According to transition-state theory on optB88-vdW//r2SCAN+rVV10 (no better than guessing on published processes), the initial uptake of MoF6 with no inhibitor on bare Mo(110) versus hydroxylated monoclinic HfO2(-111), with 2.3 terminal OH and 2.3 bridging OH per nm² (precursor gas at 10 Pa) (remark: r2SCAN+rVV10 missed its lab check on sticking probabilities; first steps on ideal surfaces, not a film's selectivity; the reference surface relaxed to a lower form; this approach missed its lab check on selectivity; uptake on Mo(110) may be too high; uptake on crystalline HfO2 may be too high) has a log10 of the uptake rate on Mo(110) over that on crystalline HfO2 (250 °C) of 0.0, a log10 of the uptake rate on Mo(110) over that on crystalline HfO2 (400 °C) of 0.0 and a log10 of the uptake rate on Mo(110) over that on crystalline HfO2 (550 °C) of 0.0.